Simulation summary

Crystal, System, Theory, Remark, Result
reactant complex of the gas-phase abstraction Ru(cymene)(tmm) + H → Ru(cyclo[C(CH(CH2)(CH3))CHCHC(CH3)CHCH])(tmm) + H2, "doublet; cymene: p-cymene, tmm: trimethylenemethane", ωB97X-D3(BJ), -, C-H distance (bond that the reaction breaks) 1.10 Å; C-H Mayer bond order (bond that the reaction breaks) 0.97; H-H distance (bond that the reaction forms) 6.11 Å; H-H Mayer bond order (bond that the reaction forms) 0.00
the gas-phase reaction Si(CH3)3(OCH3) + Si(O)(OSiH3)3 → Si(CH3)3(OCH2) + Si(OH)(OSiH3)3, "second reactant: a molecular model of a non-bridging oxygen, which is an Si-O radical; surface modeled: silica", ωB97X-D3(BJ), -, C-H distance (reacting bond in the first reactant) 1.11 Å; C-H Mayer bond order (reacting bond in the first reactant) 0.97; Hirshfeld charge on the C at the reaction site in the first reactant -0.03 e
the transition state of the gas-phase oxidative addition RhCp + CH4 → RhH(CH3)Cp, "triplet path, step 2 of 2", ωB97X-D3(BJ), -, C-H distance (bond that the reaction breaks) 2.01 Å; C-H Mayer bond order (bond that the reaction breaks) 0.19; Rh-C distance (bond that the reaction forms) 2.06 Å; Rh-C Mayer bond order (bond that the reaction forms) 0.92; Rh-H distance (bond that the reaction forms) 1.55 Å; Rh-H Mayer bond order (bond that the reaction forms) 0.78
the reactant complex of the gas-phase abstraction Ru(PhEt)(chd) + H → Ru(cyclo[C(CH2CH2)CHCHCHCHCH])(chd) + H2, "doublet; PhEt: ethylbenzene, chd: 1,3-cyclohexadiene", ωB97X-D3(BJ), -, C-H distance (bond that the reaction breaks) 1.10 Å; C-H Mayer bond order (bond that the reaction breaks) 0.97; H-H distance (bond that the reaction forms) 4.12 Å; H-H Mayer bond order (bond that the reaction forms) 0.00
reactant complex of the gas-phase abstraction Pt(CH3)2(cod) + Cl → Pt(CH2)(CH3)(cod) + HCl, "doublet; cod: 1,5-cyclooctadiene", ωB97X-D3(BJ), -, C-H distance (bond that the reaction breaks) 1.10 Å; C-H Mayer bond order (bond that the reaction breaks) 0.94; Cl-H distance (bond that the reaction forms) 2.91 Å; Cl-H Mayer bond order (bond that the reaction forms) 0.00
entrance-channel complex of the gas-phase Ga(C2H5)3 + H → Ga(CH3CH)(C2H5)2 + H2 abstraction, doublet, ωB97X-D3(BJ), -, C-H distance (bond that the reaction breaks) 1.10 Å; C-H Mayer bond order (bond that the reaction breaks) 0.94; H-H distance (bond that the reaction forms) 2.88 Å; H-H Mayer bond order (bond that the reaction forms) 0.00
gaseous CH3I, -, PBE0-D3(BJ), -, C-H distance 1.08 Å; C-I distance 2.13 Å
entrance-channel complex of the gas-phase Ga(C2H5)3 + H → Ga(C2H4)(C2H5)2 + H2 abstraction, doublet, ωB97X-D3(BJ), -, C-H distance (bond that the reaction breaks) 1.10 Å; C-H Mayer bond order (bond that the reaction breaks) 0.97; H-H distance (bond that the reaction forms) 3.17 Å; H-H Mayer bond order (bond that the reaction forms) 0.00
transition state of the gas-phase abstraction Ta((CH3)3CN)(N(CH3)2)3 + H → Ta(CH3C(CH2)(CH3)N)(N(CH3)2)3 + H2, doublet path, ωB97X-D3(BJ), -, C-H distance (breaking bond) 1.40 Å; C-H Mayer bond order (breaking bond) 0.43; H-H distance (forming bond) 0.93 Å; H-H Mayer bond order (forming bond) 0.56
the transition state of the gas-phase abstraction Ru(PhEt)(chd) + CH3 → Ru(cyclo[C(CH2CH2)CHCHCHCHCH])(chd) + CH4, "doublet path; PhEt: ethylbenzene, chd: 1,3-cyclohexadiene", ωB97X-D3(BJ), -, C-H distance (breaking bond) 1.32 Å; C-H Mayer bond order (breaking bond) 0.53; C-H distance (forming bond) 1.36 Å; C-H Mayer bond order (forming bond) 0.54
the gas-phase abstraction Pt(CH3)2(cod) + H → Pt(cyclo[CH2CH2CHCHCH2CHCHCH])(CH3)2 + H2, "cod: 1,5-cyclooctadiene", ωB97X-D3(BJ), -, C-H distance (reacting bond in the first reactant) 1.11 Å; C-H Mayer bond order (reacting bond in the first reactant) 0.94; Hirshfeld charge on the Pt in the first reactant 0.36 e; Hirshfeld charge on the C at the reaction site in the first reactant -0.07 e
transition state of the gas-phase abstraction Ir(EtCp)(cod) + H → Ir(cyclo[C(CHCH3)CHCHCHCH])(cod) + H2, "doublet path; cod: 1,5-cyclooctadiene", ωB97X-D3(BJ), -, C-H distance (breaking bond) 1.29 Å; C-H Mayer bond order (breaking bond) 0.55; H-H distance (forming bond) 1.01 Å; H-H Mayer bond order (forming bond) 0.43
the gas-phase reaction CH3C(O)OH + Si(O)(OSiH3)3 → CH2C(O)OH + Si(OH)(OSiH3)3, "second reactant: a molecular model of a non-bridging oxygen, which is an Si-O radical; surface modeled: silica", ωB97X-D3(BJ), -, C-H distance (reacting bond in the first reactant) 1.10 Å; C-H Mayer bond order (reacting bond in the first reactant) 0.95; Hirshfeld charge on the C at the reaction site in the first reactant -0.11 e
gaseous CH2C(OH)CHCO, -, PBE0-D3(BJ), -, C-H distance 1.08 Å; shortest C-C distance 1.320 Å; longest C-C distance 1.45 Å; shortest C-O distance 1.150 Å; longest C-O distance 1.36 Å; O-H distance 0.96 Å
reactant complex of the gas-phase abstraction Ru(EtCp)2 + H → Ru(cyclo[C(CHCH3)CHCHCHCH])(EtCp) + H2, doublet, ωB97X-D3(BJ), -, C-H distance (bond that the reaction breaks) 1.10 Å; C-H Mayer bond order (bond that the reaction breaks) 0.94; H-H distance (bond that the reaction forms) 2.94 Å; H-H Mayer bond order (bond that the reaction forms) 0.00
gaseous SiI3OCH3, -, PBE0-D3(BJ), -, C-H distance 1.09 Å; C-O distance 1.42 Å; Si-O distance 1.62 Å; shortest Si-I distance 2.420 Å; longest Si-I distance 2.44 Å
gas-phase abstraction Ir(MeCp)(chd) + NH2 → Ir(cyclo[CH2CHCHCHCHCH])(MeCp) + NH3, "chd: 1,3-cyclohexadiene", ωB97X-D3(BJ), -, C-H distance (reacting bond in the first reactant) 1.11 Å; C-H Mayer bond order (reacting bond in the first reactant) 0.93; Hirshfeld charge on the Ir in the first reactant 0.15 e; Hirshfeld charge on the C at the reaction site in the first reactant -0.08 e
gaseous CHClBr2⁺, "doublet, rearranged, cation of: dibromochloromethane", ωB97X-D3(BJ), -, C-H distance 1.085 Å; C-Cl distance 1.694 Å; shortest C-Br distance 1.941 Å
product complex of the gas-phase reaction Ru(C2H5)Cp(CO)2 + Si(O)(OSiH3)3 → Ru(C2H4)Cp(CO)2 + Si(OH)(OSiH3)3, "doublet; second reactant: a molecular model of a non-bridging oxygen, which is an Si-O radical; surface modeled: silica", ωB97X-D3(BJ), -, C-H distance (bond that the reaction breaks) 2.20 Å; C-H Mayer bond order (bond that the reaction breaks) 0.10; O-H distance (bond that the reaction forms) 0.97 Å; O-H Mayer bond order (bond that the reaction forms) 0.89
transition state of the gas-phase abstraction Ru(EtCp)2 + H → Ru(cyclo[C(CHCH3)CHCHCHCH])(EtCp) + H2, doublet path, ωB97X-D3(BJ), -, C-H distance (breaking bond) 1.29 Å; C-H Mayer bond order (breaking bond) 0.54; H-H distance (forming bond) 0.99 Å; H-H Mayer bond order (forming bond) 0.43
gaseous CH3F, -, PBE0-D3(BJ), -, C-H distance 1.09 Å; C-F distance 1.38 Å
gas-phase abstraction Co(tmeda)Cl2 + H → Co(CH3N(CH2)CH2CH2N(CH3)CH3)Cl2 + H2, tmeda: tetramethylethylenediamine, ωB97X-D3(BJ), -, C-H distance (reacting bond in the first reactant) 1.10 Å; C-H Mayer bond order (reacting bond in the first reactant) 0.95; Hirshfeld charge on the Co in the first reactant 0.26 e; Hirshfeld charge on the C at the reaction site in the first reactant -0.06 e
the reactant complex of the gas-phase abstraction Ru(dmpd)2 + OH → Ru(CH3C(CH2)CHC(CH2)CH2)(dmpd) + H2O, "doublet; dmpd: 2,4-dimethylpentadienyl", ωB97X-D3(BJ), -, C-H distance (bond that the reaction breaks) 1.10 Å; C-H Mayer bond order (bond that the reaction breaks) 0.95; O-H distance (bond that the reaction forms) 2.38 Å; O-H Mayer bond order (bond that the reaction forms) 0.00
gaseous SiH3CH3, -, PBE0-D3(BJ), -, C-H distance 1.09 Å; Si-C distance 1.87 Å; Si-H distance 1.49 Å
the transition state of the gas-phase abstraction Pt(CH3)2(CO)2 + H → Pt(CH2)(CH3)(CO)2 + H2, doublet path, ωB97X-D3(BJ), -, C-H distance (breaking bond) 1.34 Å; C-H Mayer bond order (breaking bond) 0.49; H-H distance (forming bond) 0.96 Å; H-H Mayer bond order (forming bond) 0.47
the transition state of the gas-phase oxidative addition RhCl(PF3)2 + CH4 → RhH(CH3)Cl(PF3)2, singlet path, ωB97X-D3(BJ), -, C-H distance (breaking bond) 1.61 Å; C-H Mayer bond order (breaking bond) 0.26; Rh-C distance (forming bond) 2.11 Å; Rh-C Mayer bond order (forming bond) 0.80; Rh-H distance (forming bond) 1.54 Å; Rh-H Mayer bond order (forming bond) 0.73
the reactant complex of the gas-phase abstraction Ni(dmap)2 + H → Ni(CH3N(CH3)CHCH(CH3)O)(dmap) + H2, doublet; dmap: 1-dimethylamino-2-propoxide, ωB97X-D3(BJ), -, C-H distance (bond that the reaction breaks) 1.10 Å; C-H Mayer bond order (bond that the reaction breaks) 0.90; H-H distance (bond that the reaction forms) 2.63 Å; H-H Mayer bond order (bond that the reaction forms) 0.00
gaseous CHF3, -, PBE0-D3(BJ), -, C-H distance (centre to ligand) 1.091 Å; C-F distance (centre to ligand) 1.332 Å; intrinsic atomic orbital charge on the central C 0.73 e; Bader charge on the central C 1.89 e
the transition state of the gas-phase abstraction Si(CH3)3(N(CH3)2) + H → Si(CH3)3(N(CH2)(CH3)) + H2, doublet path, ωB97X-D3(BJ), -, C-H distance (breaking bond) 1.27 Å; C-H Mayer bond order (breaking bond) 0.61; H-H distance (forming bond) 1.07 Å; H-H Mayer bond order (forming bond) 0.35
the transition state of the gas-phase abstraction Ni(EtCp)2 + H → Ni(cyclo[C(CH2CH2)CHCHCHCH])(EtCp) + H2, doublet path, ωB97X-D3(BJ), spin-contaminated, C-H distance (breaking bond) 1.40 Å; C-H Mayer bond order (breaking bond) 0.43; H-H distance (forming bond) 0.93 Å; H-H Mayer bond order (forming bond) 0.56
gas-phase abstraction Ru(cymene)(tmm) + H → Ru(cyclo[C(CH(CH2)(CH3))CHCHC(CH3)CHCH])(tmm) + H2, "cymene: p-cymene, tmm: trimethylenemethane", ωB97X-D3(BJ), -, C-H distance (reacting bond in the first reactant) 1.10 Å; C-H Mayer bond order (reacting bond in the first reactant) 0.97; Hirshfeld charge on the Ru in the first reactant 0.34 e; Hirshfeld charge on the C at the reaction site in the first reactant -0.12 e
gas-phase abstraction Ru(EtCp)(dmpd) + CH3 → Ru(cyclo[C(CHCH3)CHCHCHCH])(dmpd) + CH4, "dmpd: 2,4-dimethylpentadienyl", ωB97X-D3(BJ), -, C-H distance (reacting bond in the first reactant) 1.10 Å; C-H Mayer bond order (reacting bond in the first reactant) 0.94; Hirshfeld charge on the Ru in the first reactant 0.34 e; Hirshfeld charge on the C at the reaction site in the first reactant -0.07 e